Simulation summary

[HSE06] N_3≡Sb configuration, Sb substituting for the dangling-bond Si, near the interface of Si3N4 on the polar GaN faces, a-Si3N4/GaN(000-1) N-face, interface 2, 5.1 Å into the a-Si3N4 (remark: one site in one model; one charge is only metastable; this method missed its lab check): thermodynamic charge transition level ε(-1/-2) referenced to the GaN valence band maximum = 3.33 eV
[HISS] V_O near the SiO2/GaN(1-100) interface, z = 2.3 Å into a-SiO2 (z = 0 at interface 1), bonding neighbors: 2 Si (remark: one site in one model; a metastable level in HSE06; the same calculation in HSE06 missed its lab check): thermodynamic charge transition level ε(+2/+1) referenced to the GaN valence band maximum = 2.23 eV, thermodynamic charge transition level ε(+1/0) referenced to the GaN valence band maximum = 1.30 eV
[HISS] V_N near the Al2O3/GaN(0001) interface, 6.2 Å deep in GaN, interface 2, N-face (000-1) GaN/Al2O3 (remark: one site in one model; the same calculation in HSE06 missed its lab check): thermodynamic charge transition level ε(+3/+1) referenced to the GaN valence band maximum = 0.79 eV, thermodynamic charge transition level ε(+1/0) referenced to the GaN valence band maximum = 3.52 eV, thermodynamic charge transition level ε(0/-1) referenced to the GaN valence band maximum = 3.61 eV